AlGa4PSb4 (R3m, #160) by PBEsol (remark: without LO-TO splitting) → highest Γ-point phonon frequency 339 cm⁻¹